MS-B86bl gives SrPd3Au2 intermetallic (space group P6/mmm) a calculated band gap of 0.0 eV. rev-vdW-DF2 gives ZrCuSn (space group P-6m2) a V/N of 19 Å3/atom. HSE06+BSE gives orthorhombic TiBaO3 (strained +1.12% in shear between [100] and [001]) an exciton binding energy (lowest direct state) of 0.502 eV, a spectral position of the lowest-energy bright exciton of 3.832 eV and a BSE refractive index at 589 nm of 2.403. As measured, unstrained TiBaO3 (orthorhombic, Amm2) has a refractive index of 2.395 (at 589 nm, least principal value). MACE-MPA-0 (machine-learned potential) gives PdNi2Ga intermetallic (space group P4/mmm) (in the PdNi2Al lattice) (remark: without LO-TO splitting) a highest phonon wavenumber at q = 0 (without LO–TO splitting) of 240 cm⁻¹.